Within LAK, In2Fe9GeC3 (P-3m1, no. 164) (remark: doubtful: it includes the strain energy of another functional's geometry) is found to have an alloy formation enthalpy from the Pm-3m parent compounds Fe3InC and Fe3GeC of -81.47 meV per atom.